First-principles data

According to r2SCAN, an O atom (bonded to 2 In and 2 Ga at 1.91 to 2.23 Å) in amorphous InGaZnO4 (cooled at 3 K/ps) (defect-free, quenched sample 1) (remark: such values missed their lab check; a learned potential made the glass) has a ¹⁷O QCC (C_Q) of -2.01 MHz and a quadrupolar asymmetry of 0.84.